Computed values

Task: estimate the rev-vdW-DF2//r2SCAN+rVV10 result for the reaction [C11H19O2]* + MoCl5 → Cl* + [C11H19O2]MoCl4 at a full inhibitor layer of 2,2,6,6-tetramethyl-3,5-heptanedione (enol) (bound by Hthd + NH2* → C11H19O2* + NH3; 1.7 per nm²), less one molecule per cell, on amorphous Si3N4 with 4.3×10¹⁴ cm⁻² NH2 and 4.3×10¹⁴ cm⁻² NH (lateral cell area: 1.16 nm²) (remark: not checked against measurements; its edge-sharing tetrahedra may be unusually reactive; its electronic state is in doubt; one patch of a glass that a learned potential made; the reference layer relaxed to a lower form; the slab has a lower form).
Answer: E(adsorbed products) − E(separated reactants) -0.29 eV

Q: What does DFT-r2SCAN give for an O atom (bonded to 2 In and 2 Ga; 3.81 Å from the defect) at interstitial H (charge -1; as a hydroxyl; nearest metals Ga at 2.4 Å, In at 2.5 Å, Ga at 2.6 Å, In at 2.6 Å and In at 2.7 Å) in amorphous indium gallium oxide with an atomic In:Ga ratio of 2:1 (remark: not checked against measurements; a learned potential made the glass; metals trap two of the electrons, and in HSE06 such forms are almost never as stable as charge +1; without the cell's charged background, about 0.2 eV higher per unit of positive charge; with the core hole its sign may differ)?
A: The initial-state O 1s binding energy relative to the average for oxygen in the defect-free film is 0.02 eV and the ΔEB(O 1s, initial state) with respect to the same site in the defect-free cell is 0.21 eV.

Q: What does PBE0-D3(BJ) give for gaseous ZrCl3(Me-amd) (Me-amd: N,N'-dimethylacetamidinato)?
A: The shortest center-to-ligand Zr-Cl distance is 2.339 angstrom, the longest center-to-ligand Zr-Cl distance is 2.375 angstrom, the shortest center-to-ligand Zr-N distance is 2.172 angstrom, the longest center-to-ligand Zr-N distance is 2.193 angstrom, the intrinsic atomic orbital charge on the central Zr is 1.36 e and the net Bader charge on the Zr center is 2.45 e.

Task: estimate the RPBE on r2SCAN geometries result for Si migration by the interstitial mechanism in Ta [Im-3m] (remark: the same calculation in r2SCAN missed its lab check).
Answer: highest saddle-point energy relative to the substitutional solute 3.11 eV